Calculated properties

[r2SCAN with hybrid band edges] amorphous HfxSi1−xO2 (x = 0.9) on Ge (remark: a learned potential made the glass; this method failed its lab check): conduction band lineup (Hf0.9Si0.1O2 measured from Ge) = 2.826 eV, valence band lineup (Ge measured from Hf0.9Si0.1O2) = 3.035 eV
[r2SCAN+rVV10 with HSE06 band edges] Pm-3m YMg(100) on I4/mmm Sr3Ti2O7(001) (remark: this method failed a lab check: a barrier's change between two metals on one substrate): n-type Schottky barrier height = 0.04 eV, p-type Schottky barrier height = 3.41 eV
[r2SCAN+rVV10 with HSE06 band edges] ZrN(100)/monolayer HfSe2 (remark: this method failed a lab check: a barrier's change between two contacts, against spectra): n-type Schottky barrier height = 0.135 eV, p-type Schottky barrier height = 1.001 eV
[r2SCAN with hybrid band edges] amorphous SiZrO4 on InP (remark: a learned potential made the glass; this method failed its lab check): conduction band lineup (SiZrO4 measured from InP) = 2.894 eV, valence band lineup (InP measured from SiZrO4) = 3.085 eV
[r2SCAN+rVV10 with HSE06 band edges] Pt(111) on GeO2(110) (rutile structure): n-type Schottky barrier height = 0.94 eV
[r2SCAN+rVV10 with HSE06 band edges] TiN(100)/SrSnO3(010) (remark: this method failed a lab check: a barrier's change between two metals on one substrate): n-type Schottky barrier height = -0.57 eV, p-type Schottky barrier height = 4.15 eV
[r2SCAN with HSE06 band edges] PdTe on AlN(0001) (remark: this method failed its lab check): n-type Schottky barrier height = 2.28 eV, p-type Schottky barrier height = 3.33 eV
[r2SCAN+rVV10 with HSE06 band edges] CuAu3(100)/BaWO4(001) (remark: this method failed a lab check: a barrier's change between two metals on one substrate): n-type Schottky barrier height = 2.03 eV, p-type Schottky barrier height = 4.18 eV